First-principles data

At the HSE06 ΔSCF on r2SCAN+rVV10 geometries level, a surface Zr atom (bonded to 6 O, and to O of the adsorbate; 1.5 Å below the adsorbate-free surface's top heavy atom; one of 2 alike) beside intact adsorbed RuO4 on hydroxyl-covered monoclinic ZrO2(-111) with a bridging OH density of 4.5 × 10¹⁴ cm⁻² (coverage = 0.75/nm2) (remark: its lab check passed, but had no case like this; its calibration, in a metal, may not carry over; a bond of the surface opens; less sure for a transition metal in a compound) shows a core-level Zr 3d5/2 binding energy (from the vacuum level of the adsorbate-free surface, calibrated to one measured line) of 186.10 eV.